Calculations on Ti3GeO [Cmcm, no. 63] with PBEsol yield a resistivity at 300 K of a square wire 8 nm wide of 55.3 μΩ cm.